Computed values

Q: What does r2SCAN give for HfSb2 (space group P4/nmm) (remark: doubtful)?
A: The density of states within about 0.4 eV of the Fermi level is 0.332 states/eV per atom.